First-principles data

3C-SiC, vacancy-mediated tin diffusion on the silicon sublattice, charge state +1, unpaired electrons: 1 by r²SCAN → barrier to long-range migration in three dimensions 7.26 eV, energy of the highest-lying transition state in which the impurity atom moves 6.07 eV
Al2O3 in C2/m, Mg migration by the vacancy mechanism, θ-phase, on Al's site, paired with a vacancy of Al, charge -4 by r²SCAN → migration energy along [0 1 0] 2.54 eV, energy of the highest-lying transition state in which the impurity atom moves 2.36 eV, upper limit on E_mig for (0 0 1) in-plane diffusion 3.25 eV, upper bound to the energy barrier for migration in three dimensions 3.39 eV